According to r2SCAN + transition-state theory, oxygen vacancy in amorphous mixed In–Ga oxide, metal ratio In:Ga = 1:5 (180-atom cell, configuration 6) (remark: a learned potential made the glass; not checked against measurements; corrected for the glass's own relaxation) has a log10 of the defect diffusion coefficient in cm²/s for charge state +2 at 100 °C of -27.3, a log10 of the defect diffusion coefficient in cm²/s for charge state +2 at 200 °C of -21.7, a log10 of the defect diffusion coefficient in cm²/s for charge state +2 at 300 °C of -18.1 and a log10 of the defect diffusion coefficient in cm²/s for charge state +2 at 400 °C of -15.6.
According to HSE06 (relaxed in HSE06) + transition-state theory with r2SCAN prefactors, oxygen vacancy in amorphous In–Ga–Zn–O (In:Ga:Zn = 4:1:1) (averaged over samples) (remark: a learned potential made the glass; not checked against measurements) has a base-10 logarithm of the defect diffusivity in cm²/s at 100 °C, Fermi energy at the conduction band edge, with trapping at charge 0 of -19.3, a base-10 logarithm of the defect diffusivity in cm²/s at 200 °C, Fermi energy at the conduction band edge, with trapping at charge 0 of -15.4, a base-10 logarithm of the defect diffusivity in cm²/s at 300 °C, Fermi energy at the conduction band edge, with trapping at charge 0 of -13.0 and a base-10 logarithm of the defect diffusivity in cm²/s at 400 °C, Fermi energy at the conduction band edge, with trapping at charge 0 of -11.3.
At the HISS + transition-state theory with r2SCAN prefactors level, H interstitial in amorphous InGaZnO4 (cooling rate 3 K/ps) (168-atom cell, configuration 7) (remark: a learned potential made the glass; the activation energy is too high, to judge by measurements) shows a log10 of the defect diffusion coefficient in cm²/s for charge state +1 at 100 °C of -15.5, a log10 of the defect diffusion coefficient in cm²/s for charge state +1 at 200 °C of -12.6, a log10 of the defect diffusion coefficient in cm²/s for charge state +1 at 300 °C of -10.7 and a log10 of the defect diffusion coefficient in cm²/s for charge state +1 at 400 °C of -9.4.
At the HISS + transition-state theory with r2SCAN prefactors level, interstitial H in amorphous In-Ga-Zn oxide (In:Ga:Zn = 1:3:2) (168-atom sample no. 1) (remark: a learned potential made the glass; the activation energy is too high, to judge by measurements; the highest saddle's energy is only estimated) shows a log10 of the defect diffusion coefficient in cm²/s for charge state +1 at 100 °C of -20.7, a log10 of the defect diffusion coefficient in cm²/s for charge state +1 at 200 °C of -16.5, a log10 of the defect diffusion coefficient in cm²/s for charge state +1 at 300 °C of -13.8 and a log10 of the defect diffusion coefficient in cm²/s for charge state +1 at 400 °C of -11.9.
According to r2SCAN + transition-state theory, H at an interstitial site in amorphous In-Ga oxide (In:Ga = 1:1 at. ratio) (180-atom cell, configuration 1) (remark: a learned potential made the glass; the activation energy is too high, to judge by measurements) has a log10 of the defect diffusion coefficient in cm²/s for charge state +1 at 100 °C of -19.8, a log10 of the defect diffusion coefficient in cm²/s for charge state +1 at 200 °C of -16.0, a log10 of the defect diffusion coefficient in cm²/s for charge state +1 at 300 °C of -13.5 and a log10 of the defect diffusion coefficient in cm²/s for charge state +1 at 400 °C of -11.7.
According to r2SCAN + transition-state theory, hydrogen interstitial (H_i) in a-In-Ga-Zn-O with In:Ga:Zn = 1:3:6 (154-atom cell, configuration 4) (remark: a learned potential made the glass; the activation energy is too high, to judge by measurements) has a base-10 logarithm of the defect diffusivity in cm²/s at 100 °C, Fermi energy at the conduction band edge, with trapping at charge -1 of -14.2, a base-10 logarithm of the defect diffusivity in cm²/s at 200 °C, Fermi energy at the conduction band edge, with trapping at charge -1 of -11.5, a base-10 logarithm of the defect diffusivity in cm²/s at 300 °C, Fermi energy at the conduction band edge, with trapping at charge -1 of -9.8 and a base-10 logarithm of the defect diffusivity in cm²/s at 400 °C, Fermi energy at the conduction band edge, with trapping at charge -1 of -8.6.
According to HSE06 (relaxed in HSE06) + transition-state theory with r2SCAN prefactors, hydrogen interstitial (H_i) in a-In-Ga-Zn-O with In:Ga:Zn = 2:3:1 (174-atom cell, configuration 7) (remark: a learned potential made the glass; the activation energy is too high, to judge by measurements) has a log10 of the defect diffusion coefficient in cm²/s for charge state +1 at 100 °C of -20.0, a log10 of the defect diffusion coefficient in cm²/s for charge state +1 at 200 °C of -16.1, a log10 of the defect diffusion coefficient in cm²/s for charge state +1 at 300 °C of -13.6 and a log10 of the defect diffusion coefficient in cm²/s for charge state +1 at 400 °C of -11.8.
According to HSE06 + transition-state theory with r2SCAN prefactors, oxygen vacancy in amorphous mixed Ga–Zn oxide, metal ratio Ga:Zn = 5:1 (174-atom cell, configuration 6) (remark: a learned potential made the glass; not checked against measurements) has a log10 of the defect diffusion coefficient in cm²/s for charge state +2 at 100 °C of -26.2, a log10 of the defect diffusion coefficient in cm²/s for charge state +2 at 200 °C of -20.6, a log10 of the defect diffusion coefficient in cm²/s for charge state +2 at 300 °C of -17.0 and a log10 of the defect diffusion coefficient in cm²/s for charge state +2 at 400 °C of -14.5.
At the HSE06 + transition-state theory with r2SCAN prefactors level, oxygen vacancy in amorphous In–Ga–Zn–O (In:Ga:Zn = 1:1:2) (162-atom cell, configuration 2) (remark: a learned potential made the glass; not checked against measurements) shows a base-10 logarithm of the defect diffusivity in cm²/s at 100 °C, Fermi energy at the conduction band edge, with trapping at charge 0 of -19.9, a base-10 logarithm of the defect diffusivity in cm²/s at 200 °C, Fermi energy at the conduction band edge, with trapping at charge 0 of -15.8, a base-10 logarithm of the defect diffusivity in cm²/s at 300 °C, Fermi energy at the conduction band edge, with trapping at charge 0 of -13.3 and a base-10 logarithm of the defect diffusivity in cm²/s at 400 °C, Fermi energy at the conduction band edge, with trapping at charge 0 of -11.5.
According to r2SCAN + transition-state theory, oxygen vacancy in amorphous mixed In–Zn oxide, metal ratio In:Zn = 5:1 (174-atom cell, configuration 7) (remark: a learned potential made the glass; not checked against measurements; the highest saddle's energy is only estimated; corrected for the glass's own relaxation) has a log10 of the defect diffusion coefficient in cm²/s for charge state +2 at 100 °C of -14.2, a log10 of the defect diffusion coefficient in cm²/s for charge state +2 at 200 °C of -11.5, a log10 of the defect diffusion coefficient in cm²/s for charge state +2 at 300 °C of -9.7 and a log10 of the defect diffusion coefficient in cm²/s for charge state +2 at 400 °C of -8.5.
At the HISS + transition-state theory with r2SCAN prefactors level, interstitial H in amorphous In-Ga-Zn oxide (In:Ga:Zn = 3:1:2) (168-atom sample no. 2) (remark: a learned potential made the glass; the activation energy is too high, to judge by measurements; the highest saddle's energy is only estimated) shows a log10 of the defect diffusion coefficient in cm²/s for charge state +1 at 100 °C of -20.7, a log10 of the defect diffusion coefficient in cm²/s for charge state +1 at 200 °C of -16.6, a log10 of the defect diffusion coefficient in cm²/s for charge state +1 at 300 °C of -13.9 and a log10 of the defect diffusion coefficient in cm²/s for charge state +1 at 400 °C of -12.0.
According to HSE06 + transition-state theory with r2SCAN prefactors, an O vacancy in amorphous In-Ga-Zn oxide (In:Ga:Zn = 1:2:1) (171-atom sample no. 4) (remark: a learned potential made the glass; not checked against measurements; corrected for the glass's own relaxation) has a base-10 logarithm of the defect diffusivity in cm²/s at 100 °C, Fermi energy at the conduction band edge, with trapping at charge 0 of -27.2, a base-10 logarithm of the defect diffusivity in cm²/s at 200 °C, Fermi energy at the conduction band edge, with trapping at charge 0 of -21.8, a base-10 logarithm of the defect diffusivity in cm²/s at 300 °C, Fermi energy at the conduction band edge, with trapping at charge 0 of -18.2 and a base-10 logarithm of the defect diffusivity in cm²/s at 400 °C, Fermi energy at the conduction band edge, with trapping at charge 0 of -15.7.
At the HSE06 + transition-state theory with r2SCAN prefactors level, oxygen vacancy in amorphous mixed In–Zn oxide, metal ratio In:Zn = 1:2 (156-atom cell, configuration 6) (remark: a learned potential made the glass; not checked against measurements; the highest saddle's energy is only estimated) shows a base-10 logarithm of the defect diffusivity in cm²/s at 400 °C, Fermi energy at the conduction band edge, with trapping at charge 0 of -10.2.
At the HSE06 (relaxed in HSE06) + transition-state theory with r2SCAN prefactors level, oxygen vacancy in amorphous In–Ga–Zn–O (In:Ga:Zn = 2:1:1) (171-atom cell, configuration 8) (remark: a learned potential made the glass; not checked against measurements) shows a log10 of the defect diffusion coefficient in cm²/s for charge state +2 at 100 °C of -23.4, a log10 of the defect diffusion coefficient in cm²/s for charge state +2 at 200 °C of -18.9, a log10 of the defect diffusion coefficient in cm²/s for charge state +2 at 300 °C of -16.0 and a log10 of the defect diffusion coefficient in cm²/s for charge state +2 at 400 °C of -13.9.
According to HSE06 (relaxed in HSE06) + transition-state theory with r2SCAN prefactors, H interstitial in amorphous Ga2O3 (180-atom cell, configuration 5) (remark: a learned potential made the glass; the activation energy is too high, to judge by measurements) has a log10 of the defect diffusion coefficient in cm²/s for charge state +1 at 100 °C of -20.0, a log10 of the defect diffusion coefficient in cm²/s for charge state +1 at 200 °C of -16.0, a log10 of the defect diffusion coefficient in cm²/s for charge state +1 at 300 °C of -13.4 and a log10 of the defect diffusion coefficient in cm²/s for charge state +1 at 400 °C of -11.6.
At the HSE06 + transition-state theory with r2SCAN prefactors level, an O vacancy in amorphous Ga-Zn oxide (Ga:Zn = 1:1) (162-atom sample no. 7) (remark: a learned potential made the glass; not checked against measurements) shows a log10 of the defect diffusion coefficient in cm²/s for charge state +2 at 100 °C of -24.2, a log10 of the defect diffusion coefficient in cm²/s for charge state +2 at 200 °C of -19.2, a log10 of the defect diffusion coefficient in cm²/s for charge state +2 at 300 °C of -16.0 and a log10 of the defect diffusion coefficient in cm²/s for charge state +2 at 400 °C of -13.9.